First-principles data

## isolated In_ad on Cl:Si(100)-(2×1) (one Si–Cl bond per dimer atom)
r²SCAN+rVV10 results
remark: may depend on the cell and k-mesh
adatom–Cl bond length (shortest) at the most stable site: 3.03 Å
vertical adatom height in the most favourable adsorption site, referenced to the clean surface's outermost atom: 1.42 Å
atoms-in-molecules (AIM) charge at the lowest-energy site: 0.78 e
magnitude of the adatom's Hirshfeld magnetic moment (spin only) at the lowest-energy site: 0.00 μB